First-principles data

DFT (r2SCAN) run on AuBe5-type ZrNi5 [F-43m] finished: net moment = 0.3 μB/atom
r2SCAN+U+rVV10 run on RbMnO2 [P21/c] (remark: the magnetic order is undecided) finished: net moment = 1.0 μB/atom
DFT (r2SCAN) run on Sc2NiAl [Fm-3m] finished: net moment = 0.0 μB/atom
DFT (r2SCAN) run on ZrAl2 [Fd-3m] finished: net moment = 0.0 μB/atom